Calculated properties

Task: estimate the r2SCAN+U result for KNaNi2O4 (Cmcm).
Answer: formation energy -1.28 eV per atom